the gas-phase dissociation BCl(OtBu) → B(OtBu) + Cl by r²SCAN-D4//ωB97X-D3(BJ) (remark: not checked against measurements) -> bond dissociation energy at 0 K 3.50 eV
amorphous indium gallium zinc oxide with an atomic ratio of In:Ga:Zn = 3:2:1, O atom (bonded to 1 In and 2 Ga; to 2 Ga without the defect; 3.72 Å from the defect) at an O vacancy (charge +2; the missing O was bonded to 2 In, 1 Ga and 1 Zn; nearest metals Zn at 2.5 Å, In at 2.8 Å, Ga at 2.8 Å, In at 3.3 Å and In at 3.5 Å) by HSE06 on r²SCAN geometries (remark: such values missed their lab check; a learned potential made the glass; includes a lasting rearrangement of the glass) -> quadrupole coupling C_Q of ¹⁷O 6.78 MHz
InGaZnO4 in a low-density amorphous state at 5.24 g/cm³, Zn atom (neighbours O at 1.90, 1.93 and 2.13 Å; nearest metal Ga at 2.75 Å; 1.7 Å from the defect) at an O vacancy (charge +1; the missing O was bonded to 1 In and 2 Zn; nearest metals Zn at 1.7 Å, In at 2.2 Å, Zn at 2.3 Å, Zn at 3.7 Å and In at 4.0 Å) by r²SCAN (remark: not checked against measurements; a learned potential made the glass; the isotropic part lacks core polarization; this form is never the stable one in HSE06) -> isotropic ⁶⁷Zn hyperfine coupling 152 MHz, principal ⁶⁷Zn hyperfine value (smallest in size) 143 MHz, principal ⁶⁷Zn hyperfine value (middle in size) 146 MHz, principal ⁶⁷Zn hyperfine value (largest in size) 167 MHz
vanadium trialuminide (Al3V) (I4/mmm, no. 139), aluminum self-interstitial, Al3Ti-type structure by RPBE + defect scattering theory (remark: not checked against measurements; only the initial slope, as a whole at.% may add far less; may not be converged with the cell's size; a host atom left its site as it relaxed) -> residual resistivity in the dilute limit (averaged over directions) 85.1 μΩ cm per at.%
a-GaZnO (Ga:Zn = 1:2), Zn atom (bonded to 4 O; 2.93 Å from the defect) at an O vacancy (charge 0; the missing O was bonded to 2 Ga and 1 Zn; nearest metals Ga at 1.6 Å, Ga at 1.6 Å, Zn at 2.9 Å, Zn at 3.4 Å and Zn at 3.4 Å) by HSE06 on r²SCAN geometries (remark: such values missed their lab check; a learned potential made the glass; includes a lasting rearrangement of the glass) -> quadrupole coupling C_Q of ⁶⁷Zn 11.0 MHz
baddeleyite-type hafnium oxide, gold at an interstitial site, lowest formation energy configuration for each q by DD-r²SCAN (remark: not checked against measurements) -> lowest principal value of the elastic dipole (positive if it expands the crystal) (charge +3, Fermi level at the valence band top) 10.2 eV, middle principal value of the elastic dipole (positive if it expands the crystal) (charge +3, Fermi level at the valence band top) 19.7 eV, highest principal value of the elastic dipole (positive if it expands the crystal) (charge +3, Fermi level at the valence band top) 24.8 eV
α-quartz silica, pair made of silicon-site gallium and oxygen-site carbon, charge -1, spin 1, about C1 symmetry, nucleus: O with 1 Si at 1.57 Å and 1 Ga at 1.82 Å, 2.97 Å from the atom with the most spin by r²SCAN on HSE06 geometries -> quadrupole coupling eQVzz/h of ¹⁷O -4.11 MHz, net spin on the atom (in its Voronoi cell) 0.024 electrons
gallium nitride (GaN), fluorine at an interstitial site, charge 0, spin 1/2, about Cs symmetry, nucleus: Ga with 4 N at 1.96 to 1.97 Å, 2.63 Å from the atom with the most spin by r²SCAN on HSE06 geometries (remark: this charge is never the stable one; the isotropic part lacks core polarization; in a test radical the isotropic part was over 25% off the all-electron value) -> isotropic ⁶⁹Ga hyperfine coupling a -37.9 MHz, axial ⁶⁹Ga hyperfine coupling b (A∥ = a + 2b) 0.91 MHz